Computed values

With DFT-PBEsol, we obtain for PbMg3Se2Te2 [Amm2] a reciprocal of the direction-averaged inverse hole effective mass of 0.708 mₑ, a GH of 12.19 GPa, an E_VRH of 32.98 GPa, a Poisson's ratio from the Hill-averaged bulk and shear moduli of 0.353 and a speed of sound (longitudinal, polycrystalline) of 3.376 km/s.